## HfO<sub>2</sub>/Si(001) interface, Si atom (bonded to 4 Si at 2.41 to 2.54 Å; 0.8 Å from the defect's centre; 4.0 Å into the Si from the interface) at a Si vacancy (charge -1; spin moment 1 μB; 4.6 Å into the Si from the interface) in a stack
PBEsol ΔSCF on HSE06 geometries results
remark: atoms' shifts narrowly missed their lab check; one small model of the interface; atoms move off their sites; the frozen core made Si's shifts 12% too large in test molecules
initial-state part of the Si 2p shift (relative to the same atom without the defect): 0.61 eV
final-state (screening) part of the Si 2p shift (relative to the same atom without the defect): -0.24 eV

## ZrO<sub>2</sub>/SiO<sub>2</sub> (IL)/Si(001), Si atom (bonded to 1 H at 1.48 Å, 2 O at 1.62 to 1.63 Å and 1 Si at 2.38 Å; bonded to the added H; 0.2 Å into the amorphous SiO2 from the Si/SiO2 interface at the channel's upper face) at interstitial H (charge 0; spin moment 1 μB; 1.3 Å into the amorphous SiO2 from the Si/SiO2 interface at the channel's upper face) in a stack
PBEsol ΔSCF on HSE06 geometries results
remark: atoms' shifts narrowly missed their lab check; one small model of the interface; the frozen core made Si's shifts 12% too large in test molecules; includes this model's interface dipole
initial-state part of the Si 2p shift (relative to the mean line inside the Si without the defect): 0.78 eV
final-state (screening) part of the Si 2p shift (relative to the mean line inside the Si without the defect): 0.94 eV